First-principles data

Compound	Symmetry	Theory	Remark	Result	lab value
Zn3Mg2S3Te2	R3m, no. 160	r2SCAN	-	density ρ 4.040 g/cm³; mean NN distance 2.435 Å; lattice parameter a 4.090 Å; c lattice constant 50.73 Å; avg. NN distance at the Mg site (4 neighbors) 2.587 Å	-
gallium arsenate (GaAsO4)	I-4, no. 82	HSE06	-	density ρ 3.420 g/cm³; mean NN distance 1.708 Å; lattice parameter a 5.156 Å; c lattice constant 7.620 Å; avg. NN distance at the Ga site (4 neighbors) 1.829 Å	GaAsO4 (hexagonal, P3121): density = 4.2 g/cm³
GaAl2P3	P63mc	r2SCAN	-	density ρ 2.928 g/cm³; mean NN distance 2.366 Å; lattice parameter a 3.859 Å; c lattice constant 19.05 Å; avg. NN distance at the P site (4 neighbors) 2.369 Å	-
CdZnPb2As4	I-4	r2SCAN	-	density ρ 6.545 g/cm³; mean NN distance 2.559 Å; lattice parameter a 6.074 Å; c lattice constant 12.27 Å; avg. NN distance at the As site (4 neighbors) 2.643 Å	-
Ir2FeMo	I-4m2, no. 119	r2SCAN	-	density ρ 16.47 g/cm³; mean NN distance 2.673 Å; lattice parameter a 3.784 Å; c lattice constant 7.551 Å; avg. NN distance at the Mo site (12 neighbors) 2.674 Å	-
GaTlCu2S4	I-4, no. 82	r2SCAN	-	density ρ 5.396 g/cm³; mean NN distance 2.332 Å; lattice parameter a 5.458 Å; c lattice constant 10.94 Å; avg. NN distance at the Tl site (4 neighbors) 2.566 Å	-
AlTi3Zr2	R-3m, no. 166	r2SCAN	-	density ρ 5.109 g/cm³; mean NN distance 2.847 Å; lattice parameter a 5.355 Å; c lattice constant 13.86 Å; avg. NN distance at the Ti site (12 neighbors) 2.967 Å	-
Ga4InSb2As3	R3m, no. 160	r2SCAN	-	density ρ 5.430 g/cm³; mean NN distance 2.532 Å; lattice parameter a 4.199 Å; c lattice constant 51.79 Å; avg. NN distance at the Sb site (4 neighbors) 2.662 Å	-
FeMnF6	R-3, no. 148	r2SCAN	not the ground state	density ρ 3.590 g/cm³; mean NN distance 1.919 Å; lattice parameter a 5.189 Å; c lattice constant 13.38 Å; avg. NN distance at the Fe site (6 neighbors) 1.916 Å	-
Ag2LuLiP2	P-3m1, no. 164	HSE06	-	density ρ 7.390 g/cm³; mean NN distance 2.621 Å; lattice parameter a 4.204 Å; c lattice constant 6.748 Å; avg. NN distance at the Lu site (6 neighbors) 2.872 Å	-
Sc2Pd2AgAu	Amm2	r2SCAN	-	density ρ 9.561 g/cm³; mean NN distance 2.798 Å; avg. distance from Ag to its 10 NNs 2.886 Å; avg. distance from Au to its 10 NNs 2.887 Å	-
Sc4HfCd	P4/mmm	r2SCAN	-	density ρ 5.572 g/cm³; mean NN distance 3.133 Å; lattice parameter a 3.218 Å; c lattice constant 13.54 Å; avg. NN distance at the Cd site (12 neighbors) 3.127 Å	-